Simulation summary

Nb₃B₄(001) [Immm] on top of Rh(111) [Fm3̄m] / r²SCAN+rVV10 / work of separation 5.34 J/m² / shortest distance across 2.51 Å / contact potential -1.14 eV
GaN/AlN heterostructure (substrate: Al₀.₆₂₅Ga₀.₃₇₅N(101̄0)) / HSE06+SOC / electron barrier from the first layer into the second 1.21 eV / theoretical first layer's gap 3.40 eV / theoretical second layer's gap 5.53 eV; vs measured: the interface of GaN with AlN: conduction band offset = 2.1 eV (AlN's edge is the higher)